Calculated properties

Sr₂Ti₄O₉F₂ (No. 12); r²SCAN; mean Bader basin volume (Sr): 16.6 Å³; mean Bader basin volume (Ti): 6.9 Å³; mean Bader basin volume (O): 13.6 Å³; mean Bader basin volume (F): 13.0 Å³
Y₂NiCu (No. 11); r²SCAN; mean Bader basin volume (Y): 17.3 Å³; mean Bader basin volume (Ni): 24.7 Å³; mean Bader basin volume (Cu): 23.7 Å³